Simulation summary

At the r2SCAN+rVV10 level, the reaction C6H5S* + H2O → PhSH + OH* at a full inhibitor layer of benzenethiol (bound by PhSH → C6H5S* + ½ H2; 2.0 per nm²) on bare W(110) (1.48 nm² cell) shows a TS imaginary frequency (lower bound) of 732 cm^-1 and a zero-point correction to the TS energy referenced to the separated reactants of -0.05 eV.
According to r2SCAN+rVV10, the reaction C3H7O* → C3H7* + O* at a full inhibitor layer of isopropanol (bound by iPrOH → C3H7O* + ½ H2; 3.4 per nm²) on bare Cu(111) slab (supercell area of 1.48 nm²) has a qB(reacting Cu, TS) from Bader charge analysis of 0.31 e, a qB(reacting C, TS) from Bader charge analysis of -0.01 e and a qB(reacting O, TS) from Bader charge analysis of -0.97 e.
According to transition-state theory on rev-vdW-DF2//r2SCAN+rVV10, the reaction [C4H9S]* + Hf(NMe2)4 → NMe2* + [C4H9S]Hf(NMe2)3 (Hf(NMe2)4 = tetrakis(dimethylamido)hafnium) at a full inhibitor layer of butanethiol (bound by BuSH → C4H9S* + H*; 0.8 per nm²) on bare amorphous HfO2 (1.19 nm² cell, gas at 10 Pa) (remark: not checked against measurements; no saddle was found; one patch of a glass that a learned potential made; the products lie above the transition state; with estimated vibrations) has a log10 of the reaction probability per surface collision at 250 °C of -3.1.
At the r2SCAN+rVV10 level, bis(ethylcyclopentadienyl)ruthenium adsorbed on a full inhibitor layer of 1-octanethiol (bound by OctSH → C8H17S* + ½ H2; 5.7 per nm²), less one molecule per cell, on bare Ru(0001) slab (supercell area of 1.57 nm²) (remark: the reference layer relaxed to a lower form) shows a shortest H···H distance between the molecule and an inhibitor of 2.22 angstrom, a height of the precursor's Ru relative to the undisturbed layer's topmost non-H atom of 3.5 angstrom and a net charge of the adsorbed molecule by Bader charge analysis of 0.01 e.
At the transition-state theory on rev-vdW-DF2//r2SCAN+rVV10 level, the reaction Mo(CO)6 → MoC6O6* (in which its C bonds to the surface's N) on clean TiN(100) surface (surface cell area 1.16 nm², p = 10 Pa) (remark: this method missed its lab check on sticking probabilities; with estimated vibrations) shows a log10 of the rate constant from the adsorbed state in s⁻¹ at 250 °C of 6.9.
At the ωB97M-V//r2SCAN+rVV10 level, the reaction O-[C3H9Si]* + AlHMe2 → O-AlHMe* + [C3H9Si]Me (AlHMe2 = hydridodimethylaluminium) at a full inhibitor layer of (dimethylamino)trimethylsilane (bound by SiMe3(NMe2) + H* → SiC3H9* + C2H7N; 2.8 per nm²), less one molecule per cell, on a-SiO2 slab with 4.1 surface OH per nm² (supercell area of 1.45 nm²) (remark: not checked against measurements; one patch of a glass that a learned potential made; the slab has a lower form) shows a TS energy relative to separated reactants of 0.64 eV, an energy barrier with respect to the adsorbed state of 1.62 eV, a reaction energy from the separated reactants to the adsorbed products of -0.47 eV and an E(separated products) − E(separated reactants) of -0.42 eV.